Crystal & Symmetry & Functional & d ln M/d ln V & Bulk modulus under hydrostatic loading [GPa] \\
\hline
Fe2O(SO4)2 & C2/m & r²SCAN+U & 0.05 & 37.6 \\
Cu2MnSiSe4 & Pmn2_1 & r2SCAN meta-GGA & 0.09 & 66.8 \\
Fe4Al2C & I41/amd & r2SCAN meta-GGA & 1.45 & 153 \\
La4N & Pm-3m & r²SCAN+rVV10 & 7.00 & 45.7 \\